| Compound | Symmetry | System | Theory | Remark | Electron effective mass m* [m_0] |
|---|---|---|---|---|---|
| rock-salt SrS | Fm-3m | -0.5% uniaxial strain parallel to [001] | optB86b-vdW | doubtful | 0.41 |